According to r²SCAN, titanium diphosphide (Pnma, orthorhombic) has a rms displacement at 298 K (Ti, a) of 0.059 Å, a rms displacement at 298 K (Ti, b) of 0.060 Å, a rms displacement at 298 K (Ti, c) of 0.056 Å, a rms displacement at 298 K (P, a) of 0.067 Å, a rms displacement at 298 K (P, b) of 0.067 Å and a rms displacement at 298 K (P, c) of 0.064 Å. At the r²SCAN level, YNi3AuB (P6/mmm, hexagonal) shows a rms displacement at 298 K (B, c) of 0.073 Å and a rms displacement at 298 K (B, perpendicular to c) of 0.080 Å. According to r²SCAN, BaCa3Ge2 (Pmc2_1, orthorhombic) has a rms displacement at 298 K (Ba, a) of 0.121 Å, a rms displacement at 298 K (Ba, b) of 0.126 Å, a rms displacement at 298 K (Ba, c) of 0.112 Å, a rms displacement at 298 K (Ca, a) of 0.134 Å, a rms displacement at 298 K (Ca, b) of 0.121 Å and a rms displacement at 298 K (Ca, c) of 0.135 Å. At the r2SCAN+U level, FeScIn2O6 (R3, rhombohedral) shows a rms displacement at 298 K (O, c) of 0.078 Å and a rms displacement at 298 K (O, perpendicular to c) of 0.071 Å.